optB88-vdW on rev-vdW-DF2 geometries gives an ordered monolayer of the thiol C4H10S (R-SH → RS* + ½ H2, R = butyl) on pristine (110) facet of W (3.54 molecules per nm², 1 per cell) (remark: this kind of calculation missed its lab check; such changes were mostly too negative; noisy by about 0.05 eV) a work function change upon coating of -1.71 eV.
BEEF-vdW on rev-vdW-DF2 geometries gives an ordered monolayer of the phosphonic acid C12H11O3P (R-PO(OH)2 → RPO3H* + H*, R = biphenyl-4-yl, H* on a surface anion) on adsorbate-free α-Al2O3(0001) (3.41 molecules per nm², 2 per cell) (remark: this kind of calculation missed its lab check; such changes were mostly too negative; protons moved, so the layer isn't quite the equation's product; includes a rearrangement of the surface) a change in work function after coating, taken as the vacuum-level step with band bending neglected of -1.12 eV.
optB88-vdW on rev-vdW-DF2 geometries gives an ordered monolayer of the thiol C12H10S (R-SH → RS* + ½ H2, R = biphenyl-4-yl) on pristine (100) facet of Cu (4.51 molecules per nm², 2 per cell) (remark: this kind of calculation missed its lab check; without the metal adatoms that real thiolates bind; such changes were mostly too negative; noisy by about 0.05 eV) a work function change upon coating of -1.28 eV.
optB88-vdW on rev-vdW-DF2 geometries gives an ordered monolayer of the carboxylic acid C9H18O2 (R-COOH → RCOO* + H*, R = octyl, H* on a surface anion) on TiO2(101) (anatase, clean surface) (5.17 molecules per nm², 2 per cell) (remark: this kind of calculation missed its lab check; such changes were mostly too negative) a change in work function after coating, taken as the vacuum-level step with band bending neglected of -1.10 eV.
r2SCAN+rVV10 on rev-vdW-DF2 geometries gives an ordered monolayer of the thiol C4H10S (R-SH → RS* + H*, R = butyl, H* on a surface anion) on bare Cu2O(111) surface (4.84 molecules per nm², 3 per cell) (remark: this kind of calculation missed its lab check; such changes were mostly too negative; a non-stoichiometric surface may be more stable; the molecules pull a cation off the surface, and may etch it) a change in work function after coating, taken as the vacuum-level step with band bending neglected of -1.06 eV.
optB88-vdW on rev-vdW-DF2 geometries gives an ordered monolayer of the phosphonic acid C6H7O3P (R-PO(OH)2 → RPO3* + H2, R = phenyl) on pristine (0001) facet of Co (3.81 molecules per nm², 2 per cell) (remark: this kind of calculation missed its lab check; such changes were mostly too negative; noisy by about 0.05 eV) a work function change upon coating of -1.29 eV.
rev-vdW-DF2 predicts that an ordered monolayer of the phosphonic acid C4H11O3P (R-PO(OH)2 → RPO3H* + ½ H2, R = butyl) on bare Mo(110) (4.77 molecules per nm², 1 per cell) (remark: this kind of calculation missed its lab check; such changes were mostly too negative) has a work function change upon coating of -2.77 eV.
BEEF-vdW on rev-vdW-DF2 geometries gives an ordered monolayer of the carboxylic acid C13H26O2 (R-COOH → RCOO* + H*, R = dodecyl, H* on a surface anion) on HfO2(-111) (monoclinic, clean surface) (4.58 molecules per nm², 2 per cell) (remark: this kind of calculation missed its lab check; such changes were mostly too negative) a change in work function after coating, taken as the vacuum-level step with band bending neglected of -1.41 eV.
rev-vdW-DF2 predicts that an ordered monolayer of the sulfonic acid C8H18O3S (R-SO3H → RSO3* + ½ H2, R = octyl) on bare Ru(0001) (3.97 molecules per nm², 1 per cell) (remark: this kind of calculation missed its lab check; such changes were mostly too negative) has a work function change upon coating of -2.91 eV.
BEEF-vdW on rev-vdW-DF2 geometries gives an ordered monolayer of the thiol C12H26S (R-SH → RS* + ½ H2, R = dodecyl) on bare TiN(100) (3.74 molecules per nm², 1 per cell) (remark: this kind of calculation missed its lab check; such changes were mostly too negative) a work function change upon coating of 1.00 eV.